| compound | symmetry | system | functional | remark | result | measured |
|---|---|---|---|---|---|---|
| CoPt2NiAl4 | Amm2 | (001)-plane biaxial strain: +3% | DFT (PBEsol) | - | lattice constant a 4.395 Å; lattice constant b 5.782 Å; lattice constant c 8.441 Å; density 9.533 g/cm³; mean distance to the nearest neighbour 2.503 Å; shortest distance from Al to its first shell of neighbours 2.477 Å | - |
| Pb2SSe | Pmmn | at 1.5 GPa | DFT-LDA | without LO-TO splitting | highest zone-center phonon 193 cm-1 | - |
| InAl3P2As2 | Pmm2 | - | DFT (PBEsol) | - | longest distance from Al to its first shell of neighbours 2.457 Å | - |
| ordered Hf0.2Zr0.8O2 | I4/m | (100)-plane biaxial strain: +0.5% | SevenNet-l3i5 (machine-learned potential) | without LO-TO splitting | highest zone-center phonon 619 cm-1 | - |
| Tl6Sb5Bi | P-4m2 | - | DFT (PBE) | doubtful | density of states within about 0.4 eV of the Fermi level 0.223 states/eV per atom | - |
| GeSi2N4 | Cc | (010)-plane biaxial strain: -1% | rVV10 | - | theoretical band gap 3.11 eV | - |
| CdHfSi2O7 | C2 | - | DFT (PBEsol) | - | density 5.678 g/cm³; mean distance to the nearest neighbour 1.723 Å; lattice constant a 6.787 Å; lattice constant b 8.564 Å; lattice constant c 4.735 Å; β of the conventional cell 102.7 ° | - |
| Ga3Al3As5Sb | P3m1 | (10-10)-plane biaxial strain: -1.5% | SevenNet-l3i5 (machine-learned potential) | - | energy relative to the unstrained cell 3.791 meV/atom; mean in-plane stress, positive in tension -1.641 GPa | - |
| InSc4N5 | I4/m | - | r2SCAN+D3(BJ)-ATM | - | volume 11.5 Å³/atom | - |
| ordered Cd0.5Zn0.5S | P3m1 | - | GW (G0W0@PBE) | - | theoretical band gap 2.42 eV | - |
| B1 LiF | - | - | GW (G0W0@PBE) | - | theoretical band gap 13.30 eV | band gap = 13.7 eV (single crystal, optical absorption) |
| RuMoGe2Si2 | Amm2 | - | DFT (PBEsol) | - | theoretical band gap 0.00 eV | - |
| Ti3VSi3Ge | Pm | - | PET-OMat-S (machine-learned potential) | - | shear modulus (Hill average) 76.66 GPa; Young's modulus (Hill average) 195.1 GPa | - |
| K3NaCu4Mo4N8 | I-4m2 | under 3 GPa | RPBE | - | density of states within about 0.4 eV of the Fermi level 0.557 states/eV per atom | - |
| ZnSO4 | F-43m | under 1.5 GPa | HSE06@PBE | - | theoretical band gap 6.40 eV | - |
| Pb3Se2Te | C2/c | (100)-plane biaxial strain: -0.8% | DFT (PBEsol) | - | theoretical smallest direct gap 0.525 eV | - |